{"compound": "WSi2", "space_group": "I4/mmm", "system": "0.2 at.% excess Si", "method": "PBEsol + dilute-defect thermodynamics", "remark": "the same calculation in r2SCAN missed its lab check on diffusion in compounds; may not be converged with the cell's size", "effective activation energy at 300 °C of diffusion by the Si vacancy, formation plus migration (in the basal plane) [eV]": 3.66, "effective activation energy at 300 °C of diffusion by the W vacancy, formation plus migration (in the basal plane) [eV]": 5.96, "effective activation energy at 300 °C of diffusion by the W antisite-vacancy pair, formation plus migration (in the basal plane) [eV]": 10.35, "effective activation energy at 300 °C of diffusion by the Si interstitial, formation plus migration (in the basal plane) [eV]": 5.33}